bare Mo(110) versus amorphous Si3N4 with 4.3 F and 4.3 NH per nm², initial uptake of MoCl5 with no inhibitor, precursor at 10 Pa by transition-state theory on r2SCAN+rVV10 (no better than guessing on published processes) (remark: this method missed its lab check on sticking probabilities; first steps on ideal surfaces, not a film's selectivity; one patch of a glass that a learned potential made; the limits are for a further step that takes 1 s or no time; the slab has a lower form; this approach missed its lab check on selectivity; uptake on Mo(110) may be too high) → lower limit of log10 of the uptake rate on Mo(110) over that on fluorinated Si3N4 (250 °C) 0.5, lower limit of log10 of the uptake rate on Mo(110) over that on fluorinated Si3N4 (400 °C) 1.3, lower limit of log10 of the uptake rate on Mo(110) over that on fluorinated Si3N4 (550 °C) 1.8, upper limit of log10 of the uptake rate on Mo(110) over that on fluorinated Si3N4 (250 °C) 3.7, upper limit of log10 of the uptake rate on Mo(110) over that on fluorinated Si3N4 (400 °C) 3.8, upper limit of log10 of the uptake rate on Mo(110) over that on fluorinated Si3N4 (550 °C) 3.9